Simulation summary

[r2SCAN] ScCuAl5 (P4/mmm, #123): spectral position of the reflectivity minimum = 720 nm, dip reflectance = 49 %
[r2SCAN] YNi2B2C (I4/mmm, #139): spectral position of the reflectivity minimum = 520 nm, dip reflectance = 48 %
[HSE06] Na2CuRhO4 (P2/m, #10): calculated min. direct gap = 0.45 eV
[r2SCAN+rVV10] Cs4CuAgAs2 (C2/m, #12): CBM effective mass = 0.41 m₀